Computed values

According to DFT-HSE06, Zr substituting for Y in YSc4Hf (Amm2) (1 in 6) (remark: doubtful: it includes the strain energy of another functional's geometry) has an energy of substitution of -0.1 eV.

According to DFT (LDA), BCaCo2P(100) (I4mm) (7.2 Å film) has a work function of 4.4 eV.

At the BEEF-vdW level, Ag9GaZn2 (P4/mmm) shows a density of electronic states g(E) within roughly 0.4 eV on either side of the Fermi level of 0.298 states/eV per atom.

According to r2SCAN+D3(BJ), a neutral Ba-on-Sr antisite (next to 6 Ba and 6 Sr) in Ba2Sr7 (P-31m) (27-atom cell, Ba-rich) has a formation enthalpy of 0.1 eV.

At the DFT-r2SCAN level, the (10-11) surface of ZrCr6Ge6 (P6/mmm) (7.6 Å film) (remark: doubtful) shows a surface energy γ of 1.3 J m⁻².

At the PET-MAD-S 1.6 (machine-learned potential) level, Ba2MgS2I2 (I4/mmm) shows an elastic constant C44 of 13.11 GPa, a VRH Poisson's ratio of 0.259, a polycrystalline P-wave velocity of 3.571 km s⁻¹, an isotropic aggregate V_S of 2.036 km s⁻¹ and a Θ_D (elastic) of 211.9 K.

According to r2SCAN+SOC, La5NS4(11-20) (R-3m) (6.0 Å film) (remark: doubtful: it includes the strain energy of another functional's geometry) has a surface energy γ of 1.1 J m⁻².

At the DFT-r2SCAN level, the (11-20) surface of Hf3NbN4 (R-3m) (4.7 Å film) shows a surface energy γ of 2.8 J m⁻².

According to DFT-PBEsol, a substitutional Pb impurity at the Ge site in FeGeY (I4/mmm) (1 in 10) has an energy of substitution of 1.7 eV.

According to HSEsol, NiCu4Al2 (Cm) has a density of electronic states g(E) within roughly 0.2 eV on either side of the Fermi level of 0.245 states/eV per atom.

According to DFT-HSE06, Ca4FeO8Pt (Cmmm) has a net magnetic moment μ of 0.3 μB/atom.

At the DFT-r2SCAN level, the (110) surface of SrCaAg (C2/m) (8.1 Å film) shows a surface energy γ of 0.6 J m⁻².